Task: estimate the rSCAN result for monoclinic MgGaAlS3Se in Cm.
Answer: median photon energy hν for optical transitions 6.812 eV

Q: What does HSE06 give for Ta substituting for Ti in Mg2TiIr5B2 in P4/mbm (1 in 4) (remark: doubtful)?
A: The ΔE_sub is 0.6 eV.

Task: estimate the HSE06 result for the (10-10) hexagonal MgNi surface in P63/mmc (12.9 Å slab).
Answer: computed band gap 0.0 eV

Task: estimate the HSE06 result for a nickel atom occupying an iron lattice site in tetragonal Ta4FeP in P4/mcc (1 out of 4).
Answer: density of states within about 0.4 eV of the Fermi energy 0.492 states/eV per atom

Q: What does HISS give for the (100) tetragonal LaScRhSi2 surface in I-4m2 (8.3 Å slab) (remark: doubtful: it includes the strain energy of another functional's geometry)?
A: The surface formation energy is 1.7 J/m^2.

Task: estimate the r²SCAN result for monoclinic La3BiO3 in C2/m.
Answer: reciprocal of the direction-averaged inverse hole effective mass 0.311 m0

Q: What does LDA give for the (10-10) trigonal Ni2CuIn2 surface in P-3m1 (10.7 Å slab)?
A: The work function Φ is 4.6 eV.

Task: estimate the PBEsol result for the (111) cubic MoZn3 surface in Pm-3m (4.4 Å slab).
Answer: work function Φ 4.5 eV

Q: What does HSE06 give for the (100) orthorhombic Sc2Ag3Ga2 surface in Cmmm (10.3 Å slab)?
A: The computed band gap is 0.0 eV.

Q: What does r²SCAN+rVV10 give for the (110) orthorhombic Pt3Ni surface in Pmmm (4.4 Å slab) (remark: doubtful: it includes the strain energy of another functional's geometry)?
A: The surface formation energy is 2.1 J/m^2.

Q: What does HSEsol give for Ta substituting for V (site 2 of 3) in V3SnO8 in P2 (1 in 6)?
A: The net spin magnetization integrated over the cell is 6 μ_B and the maximum local spin moment is 1.783 μ_B.

Q: What does SevenNet-l3i5 (machine-learned potential) give for a neutral indium-on-lanthanum antisite (site 3 of 5) in tetragonal La14InAl in P4/mmm (32 atoms per supercell, pure elements as reference)?
A: The E_form is -0.7 eV.